Computed values

a 3-atom Ir cluster on α-cristobalite SiO2(101) with 4.9 Si-CH3 per nm², unreacted with the surface
functional: r²SCAN+rVV10
remark: this method missed its lab check; rests on an intact structure that is metastable against reacting with the surface
energy of the heaped or upright form less the flat-lying form: -0.21 eV

hexagonal lanthanum sesquioxide (P-3m1, trigonal), C_La center, charge +3, spin 1, about C1 symmetry, nucleus: La with 7 O at 2.32 to 2.70 Å, 2.7 Å from the atom with the most spin
functional: HSE06
remark: a lower, rearranged state exists; not fully relaxed; the isotropic part lacks core polarization
principal ¹³⁹La hyperfine coupling of smallest magnitude: -17.2 MHz
¹³⁹La A-tensor principal component (intermediate in magnitude): -17.2 MHz
largest-magnitude principal value of the ¹³⁹La hyperfine tensor: 23.4 MHz